Calculated properties

Q: What does DD-PBE0 on HSE06 geometries give for the nitrogen–copper complex (N_O–Cu_i) in m-HfO2 (charge -1, spin 1/2, on the O site with 4 Hf at a mean 2.20 Å, about C1 symmetry, nucleus: Hf with 7 O at 2.09 to 2.24 Å and 1 Cu at 2.72 Å, 2.72 Å from the atom with the most spin) (remark: this charge is never the stable one)?
A: The atomic spin population (Voronoi partitioning) is 0.106 electrons.

Q: What does DD-RSH-CAM give for I on As's site in Al8SbAs7 (F-43m) (an ordered alloy, on the 4b site with 4 Al neighbours at a mean 2.48 Å)?
A: The nearest-neighbor I-Al distance (charge state +2) is 2.84 angstrom, the I off-site displacement, q = +2 is 0.02 angstrom, the nearest-neighbor I-Al distance (charge state +1) is 2.88 angstrom, the I off-site displacement, q = +1 is 0.01 angstrom, the nearest-neighbor I-Al distance (charge state 0) is 2.80 angstrom and the I off-site displacement, q = 0 is 0.02 angstrom.

Task: estimate the DFT (r2SCAN) result for GaSb (#216) (under [100] uniaxial tensile stress).
Answer: transverse strain perpendicular to the loading direction and to [010] at 15% tensile strain -3.2 %, transverse strain perpendicular to the loading direction and to [010] at 17.5% tensile strain -3.5 %, transverse strain perpendicular to the loading direction and to [010] at 20% tensile strain -3.8 %, transverse strain perpendicular to the loading direction and to [010] at 22.5% tensile strain -4.3 %, transverse strain perpendicular to the loading direction and to [010] at 25% tensile strain -4.8 % and transverse strain perpendicular to the loading direction and to [010] at 27.5% tensile strain -5.2 %

Task: estimate the HISS result for an O vacancy with 2 N in place of 2 O beside it near the interface of monoclinic HfO2(001) on amorphous SiO2 (interface 1, 0.2 Å deep in the monoclinic HfO2) (remark: one site in one model; the defect moves or rebonds away from this site; involves a charge at which two N have bonded as N2 or its anion; includes a wider rearrangement of the stack; not checked against measurements).
Answer: passivation reaction energy (negative if exothermic) exchanging atoms with N2 molecules and O2 molecules (Fermi level at mid-gap of monoclinic HfO2) 9.65 eV

Task: estimate the HSE06-D3(BJ)//r2SCAN+rVV10 result for the reaction Sc(OCH3)3* → Sc vacancy + Sc(OCH3)3(g) at a top Sc atom (originally bonded to 6 F) on ScF3(100) at its sixfold site (1.62 nm² cell) (remark: not checked against measurements; includes a rearrangement of the surface; the vacancy's form may be peculiar to r2SCAN+rVV10).
Answer: etch product desorption energy 5.20 eV

Task: estimate the DFT (r2SCAN) result for an Nb atom occupying an Ti site in amorphous Ti38B25N37 (averaged over sites) (remark: not checked against measurements; a learned potential made the glass; sites were chosen for an easy hop of the host's atom).
Answer: binding energy of the solute–V_Ti pair at neighbouring sites (positive = bound) -0.01 eV

Q: What does LAK on r2SCAN geometries give for an O atom (bonded to 1 In and 3 Zn; 3.28 Å from the defect) at an O vacancy with two H 4.1 and 4.2 Å away (charge 0; as two H on metals; the missing O was bonded to 4 In; the metals nearest to the vacant site are In at 2.3 Å, In at 2.6 Å, In at 2.6 Å, In at 2.8 Å and Zn at 3.0 Å) in amorphous In-Zn oxide (In:Zn = 1:2) (remark: such values missed their lab check; a learned potential made the glass)?
A: The ¹⁷O quadrupole coupling C_Q (eQV_zz/h) is -2.26 MHz.

Q: What does HSE06 on r2SCAN geometries give for an O atom (bonded to 1 Ga and 2 Zn; 3.66 Å from the defect) at interstitial H (charge -1; as a hydroxyl; nearest metals Zn at 2.5 Å, Zn at 2.5 Å, In at 2.7 Å, Zn at 2.7 Å and Zn at 2.8 Å) in amorphous In-Ga-Zn oxide (In:Ga:Zn = 1:1:4) (remark: such values missed their lab check; a learned potential made the glass; metals trap two of the electrons, and in HSE06 such forms are almost never as stable as charge +1; includes a lasting rearrangement of the glass)?
A: The ¹⁷O quadrupole coupling C_Q (eQV_zz/h) is 4.04 MHz.

Task: estimate the r2SCAN ΔSCF on HSE06 geometries result for an O atom (bonded to 2 Si at 1.62 to 1.66 Å with an angle of 137°; 3.0 Å from the defect's centre; 0.8 Å into the amorphous SiO2 from the Si0.75Ge0.25/SiO2 interface at the channel's lower face) at a Si dangling bond (backed by two Ge and one O) with added OH (charge 0; 0.4 Å into the amorphous SiO2 from the Si0.75Ge0.25/SiO2 interface at the channel's lower face) in a stack of HfO2/SiO2/Si0.75Ge0.25(001) (channel strained to Si) (remark: atoms' shifts narrowly missed their lab check; one small model of the interface; the alloy is an ordered stand-in).
Answer: O 1s CLS vs. the average BE in the interior of the defect-free a-SiO2 layer atop the channel -0.51 eV

Q: What does DD-PBE0 on HSE06 geometries give for the zirconium–copper complex (Zr_Si–Cu_i) in alpha-quartz SiO2 (#154) (charge +2, spin 1/2, about C1 symmetry, nucleus: Cu with 4 O at 1.88 to 2.28 Å, part of the defect and with the most spin) (remark: not checked against measurements; the sign means little, as η is near 1)?
A: The ⁶³Cu NQCC (eQV_zz/h) is 85.3 MHz.

Task: estimate the DFT (r2SCAN) result for Si replacing Cu at the metastable variant of the coincidence interface between θ-CuAl2(001) with Al termination and WC-type TaN(0001) with N termination (most open Cu site, solute density 1/1.08 nm⁻², coincidence cell 3:15, twist 15°, ε(TaN) = 0.1%, -3.7%) (remark: not checked against measurements; an idealized interface, with no sites tried inside the TaN; the clean interface may be only metastable; a lower structure may exist).
Answer: segregation energy relative to a substitutional site in bulk CuAl2 (negative = favorable segregation) -0.36 eV

Q: What does DFT (r2SCAN) give for monoclinic HfO2 (P21/c) alloyed with Y and Nb at 6.25% and 6.25% of the metal sites, respectively (on a (001) polar-phase template at 0% epitaxial strain, in its own energetically favored orientation, one Hf28Y2Nb2O64 quasirandom configuration) (remark: not checked against measurements)?
A: The energy above the polar Pca2_1 film is -44.9 meV per formula unit.

Q: What does r2SCAN-D4/SMD//B3LYP-D4 with 12 explicit outer waters give for the aqueous half-reaction [VOF(H2O)4]⁺ + e⁻ ⇌ [VF(OH)2(H2O)3] (remark: the method's mean absolute error on like measurements is 0.30 V)?
A: The standard electrode potential vs SHE is -0.11 V.

Task: estimate the ωB97M-V//r2SCAN+rVV10 result for the reaction Cd* + 2 F* + 2 CH3OH(g) → Cd vacancy + Cd(OCH3)2(g) + 2 HF(g) at a top Cd atom (originally bonded to 7 F) on CdF2 (111) surface (1.50 nm² surface cell) (remark: r2SCAN+rVV10 missed its lab check on which materials etch).
Answer: total reaction energy per atom removed 5.63 eV

Q: What does transition-state theory on rev-vdW-DF2 with r2SCAN+rVV10's prefactor give for a single Co adatom on bare rutile TiO2(110) (remark: the same calculation in r2SCAN+rVV10 missed its lab check on barriers; the adatom is metastable, as it's lower once it enters or rearranges the surface; depends on the slab's thickness)?
A: The adatom hop rate per path along the second-easiest diffusion direction at 25 °C is 0.00053 s⁻¹, the adatom hop rate per path along the second-easiest diffusion direction at 100 °C is 0.95 s⁻¹, the adatom hop rate per path along the second-easiest diffusion direction at 250 °C is 4900 s⁻¹ and the adatom hop rate per path along the second-easiest diffusion direction at 400 °C is 560000 s⁻¹.

Q: What does DFT (r2SCAN) give for an O vacancy near the interface of GeO2 on Ge(001) (model 2) (1.5 Å into the Ge from interface 1, total charge 0, reaction: Ge-Ge + H2O → Ge-OH + H-Ge) (remark: one path at one site in one model; not checked against measurements)?
A: The relative energy of the initial state (zero: separated neutral site and H2O gas molecule) is -0.48 eV and the energy at the top of the minimum-energy path relative to the unreacted neutral site and isolated H2O is 1.64 eV.

Task: estimate the RPBE//rev-vdW-DF2 result for the reaction H2* → 2 H* on Ni/Si-terminated NiSi(010) (axes b < a < c) (remark: not checked against measurements).
Answer: reaction energy with each species adsorbed separately -0.77 eV

Q: What does r2SCAN ΔSCF on r2SCAN+rVV10 geometries give for a surface Zn atom (bonded to 3 O, and to Cl of the adsorbate; level with the adsorbate-free surface's top heavy atom; one of 2 alike) beside intact adsorbed HfCl4 on ZnO(10-10) (wurtzite, clean surface) (areal coverage of 0.75 per square nanometer) (remark: its lab check passed, but had no case like this)?
A: The Zn 2p3/2 BE shift from the substrate signal is 0.35 eV, the Zn 2p3/2 initial-state shift vs. the substrate line is 0.29 eV and the final-state contribution to the Zn 2p3/2 core-level shift relative to the substrate peak is 0.06 eV.

Task: estimate the PBEsol on HSE06 geometries result for As on N's site next to Fe on Ga's site in wurtzite GaN (P63mc) (charge +2, spin 5/2, about Cs symmetry, nucleus: As with 1 Fe at 2.32 Å and 3 Ga at 2.35 to 2.42 Å, part of the defect, 2.32 Å from the atom with the most spin) (remark: a state with opposed spins is lower; not HSE06's ground state; not a gapped ground state in this method; the isotropic part lacks core polarization; in a test radical the isotropic part was over 25% off the all-electron value).
Answer: isotropic part of the ⁷⁵As hyperfine interaction -1.86 MHz and ⁷⁵As anisotropic hyperfine constant b (A∥ = a + 2b) 24.0 MHz

Task: estimate the DFT (r2SCAN) result for a Ga atom (with a share of the trapped electrons; neighbours O at 1.78, 1.96 and 2.01 Å; nearest metal Ga at 2.38 Å; 3.2 Å from the defect) at interstitial H (charge -1; as a hydroxyl; nearest metals Ga at 2.4 Å, Ga at 2.5 Å, Ga at 2.9 Å, Ga at 3.0 Å and Ga at 3.2 Å) in amorphous ternary oxide containing gallium and zinc in a mole ratio of 5 to 1 (remark: such values missed their lab check; a learned potential made the glass; metals trap two of the electrons; includes a lasting rearrangement of the glass).
Answer: ⁷¹Ga quadrupole coupling C_Q (eQV_zz/h) -41.3 MHz and EFG tensor asymmetry 0.32

Task: estimate the DFT (r2SCAN) result for an In atom (with a share of the trapped electrons; neighbours O at 2.06, 2.08, 2.29, 2.29 and 2.55 Å; nearest metal In at 2.83 Å; 2.67 Å from the defect) at interstitial H (charge -1; as a hydroxyl; nearest metals Ga at 2.5 Å, In at 2.6 Å, In at 2.7 Å, Ga at 2.8 Å and In at 3.5 Å) in amorphous ternary oxide containing indium and gallium in a mole ratio of 2 to 1 (remark: a learned potential made the glass; it may ionize in a larger cell; metals trap two of the electrons, and in HSE06 such forms are almost never as stable as charge +1).
Answer: change in s-orbital occupation in the atomic sphere relative to the same atom in the defect-free structure 0.07

Task: estimate the DFT (r2SCAN) result for boron-doped diamond (Fd-3m, 3.12% of C sites substituted, 5.5×10²¹ cm⁻³) (periodic dopants in charge state q = 0, undoped lattice parameters from r2SCAN, w/o SOC) (remark: the same calculation in HSE06 missed its lab check).
Answer: hole optical mass from rigid-band filling of the pure host to the same carrier concentration 0.552 m_0 and ħω_p (unscreened, undoped host in the RBA, equal hole density) 3.72 eV

Q: What does DFT (r2SCAN) give for an ordered alloy with Sn on 1 of 16 Ru sites in Ru (#194) (cell formula Ru15Sn, SG P-6m2, charge 0, tensile axis [0001], other σij = 0) (remark: run without spin, though a magnetic state lies lower at the highest stress)?
A: The spacing of the Ru-Ru neighbours stretched most by the load at 10% strain in tension is 2.886 angstrom, the spacing of the Ru-Ru neighbours stretched most by the load at 11.2% strain in tension is 2.955 angstrom, the spacing of the Ru-Ru neighbours stretched most by the load at 12.5% strain in tension is 3.010 angstrom, the spacing of the Ru-Ru neighbours stretched most by the load at 15% strain in tension is 3.106 angstrom and the spacing of the Ru-Ru neighbours stretched most by the load at 17.5% strain in tension is 3.192 angstrom.

Task: estimate the HSE06 on r2SCAN geometries result for ZrO2 (#29) (polar orthorhombic structure with a > c > b, pulled along [010], all other stress components relaxed to zero) (remark: the same calculation in r2SCAN missed its lab check).
Answer: theoretical tensile strength (estimated at the strain of the r2SCAN stress peak) 37.2 GPa

Q: What does r2SCAN-D4/SMD//B3LYP-D4 give for aqueous-phase H2PO4⁻ attack cleaving the Si–O linkage of a Si(OH)3-OAs(OH)2 cluster representing arsenic-doped oxide (with 3 extra explicit water molecules and 1 M etchant, via an associative route) (remark: this method missed its lab check; the change with temperature is unreliable)?
A: The log10 k (Eyring, per bond, k in s⁻¹, 80 °C, 1 M etchant) is 4.7 and the log10 k (Eyring, per bond, k in s⁻¹, 160 °C, 1 M etchant) is 4.3.

Task: estimate the r2SCAN on HSE06 geometries result for the tantalum–yttrium complex (Ta_Hf–Y_Zr) in HfZrO4 (#7) (polar orthorhombic phase, Hf and Zr in alternate (001) planes, charge -1, spin 1/2, about C1 symmetry, nucleus: Hf with 7 O at 2.05 to 2.28 Å, 3.79 Å from the atom with the most spin) (remark: hardly checked against measurements for such a metal; the isotropic part lacks core polarization).
Answer: ¹⁷⁷Hf Fermi contact hyperfine interaction 3.02 MHz and ¹⁷⁷Hf dipolar HFC A_dip (A∥ = A_iso + 2A_dip) 0.42 MHz

Task: estimate the hybrid DFT (HSE06) result for a near-interface C_Si defect in Al2O3/4H-SiC(0001) (interface 2: Al2O3 on C-face 4H-SiC(000-1), depth in SiC: 0.6 Å, nearest neighbors of site: 4 C) (remark: one site in one model; includes a wider rearrangement of the stack; this method missed its lab check).
Answer: E(+1/-1) − EV, with EV of amorphous Al2O3 4.03 eV and Ec − E(+1/-1), amorphous Al2O3 1.41 eV

Task: estimate the HSE06 on r2SCAN geometries result for an O atom (bonded to 2 In and 1 Ga; 2.93 Å from the defect) at an O vacancy with one H 2.1 Å away (charge -1; as H on metal; the missing O was bonded to 2 Ga and 1 Zn; the metals nearest to the vacant site are Ga at 1.4 Å, Ga at 1.4 Å, Zn at 1.9 Å, Ga at 3.8 Å and In at 3.8 Å) in InGaZnO4 (amorphous, low density, 5.24 g/cm³) (remark: such values missed their lab check; a learned potential made the glass; metals trap two of the electrons, and in HSE06 such forms are almost never as stable as charge +1).
Answer: ¹⁷O quadrupole coupling C_Q (eQV_zz/h) 5.18 MHz

Q: What does r2SCAN+rVV10 give for tetragonal (P42/nmc) Hf0.5Zr0.5O2 with Sr on 3.12% of the cation sites and compensating vacancies on 1.56% of the O sites (clamped to the polar phase's (111) plane at +2% biaxial strain, in its own lowest orientation, one quasi-random Zr16Hf15SrO63 cell) (remark: the tetragonal cell is distorted, and is tetragonal only on average)?
A: The average bond length of Sr is 2.497 angstrom.

Task: estimate the HSE06 on r2SCAN geometries result for a Ga atom (bonded to 5 O; 2.56 Å from the defect) at an O vacancy with two H 2.1 and 4.1 Å away (charge +2; as one H on metal and a hydroxyl; the missing O was bonded to 1 In and 2 Ga; the metals nearest to the vacant site are Ga at 2.4 Å, In at 2.5 Å, Ga at 2.6 Å, In at 3.2 Å and In at 3.3 Å) in non-crystalline In–Ga–Zn oxide with [In]:[Ga]:[Zn] = 3:2:1 (remark: such values missed their lab check; a learned potential made the glass).
Answer: ⁷¹Ga quadrupole coupling C_Q (eQV_zz/h) 12.1 MHz

Task: estimate the ωB97M-V/C-PCM//B3LYP-D4 result for the aqueous oxidation of the Ge-Si bond of Ge(SiH3)(OH)2-SiH3 (a cluster model of SiGe) by HO2⁻ (2 further explicit waters, etchant at 1 mol/L, multistep oxidation) (remark: this method missed its lab check).
Answer: Gibbs free energy of the first transition state (Si-O bond formation) relative to the separated reactants at 25 °C 12.9 kJ/mol, free energy ΔG of the first reaction intermediate (scissile bond intact) relative to the separate reactants at 25 °C -12.3 kJ/mol, G_rel(TS2) at 25 °C (Ge–Si bond rupture, isolated reactants = 0) 6.8 kJ/mol, ΔG(INT2) vs. separated reactants (bond broken, site left vacant, 25 °C) -33.8 kJ/mol and ΔG_TS3 (relative to separated reactants, Ge-O formation, O-O cleavage, T = 25 °C) 9.8 kJ/mol

Q: What does DFT (r2SCAN) give for hexagonal ZnO (P63mc) in which Br substitutes for 1.39% of the O (dopant concentration 5.9×10²⁰ cm⁻³) (periodic neutral impurities, r2SCAN lattice of the undoped host) (remark: not checked against measurements)?
A: The Δ_SOC(EF − EC) for the undoped host with rigid bands at the same electron concentration n is 0.000 eV.